Calculated properties

HSE06 gives a Re-for-Zr substitution in scheelite-type zirconium(IV) silicate (site fraction 1/8) (remark: doubtful: it includes the strain energy of another functional's geometry) a ΔE_sub of 9.57 eV.